First-principles data

KSrBiBr2 (#129) by r2SCAN+rVV10 → calculated band gap 0.0 eV
CuAu2Zn (Fm-3m) by r2SCAN → volumetric mass density 14.46 g/cm^3, E_compound − E_competing phases -6 meV per atom, cohesive energy per atom 3.18 eV/atom, DOS at the Fermi level 0.27 per eV per atom